First-principles data

At the r2SCAN+rVV10 level, the reaction O-W(NtBu)2(NMe2)* + H → O-W(NtBu)2* + HNMe2 (ligand's removal by a hydrogen atom; following O-H* + W(NtBu)2(NMe2)2 → O-W(NtBu)2(NMe2)* + HNMe2; the grafted W is bonded to one O of the surface) on α-cristobalite SiO2(101) with 4.9 single silanols per nm² (1.63 nm² cell) shows a calculated E_LUMO − E_HOMO of the thin slab before the step (surface states counted) of 4.20 eV, a calculated gap between the highest occupied and lowest unoccupied levels of the thin slab at the transition state (surface states included) of 1.55 eV and a calculated gap between the highest occupied and lowest unoccupied levels of the reacted thin slab (surface states included, any gaseous product removed) of 2.55 eV.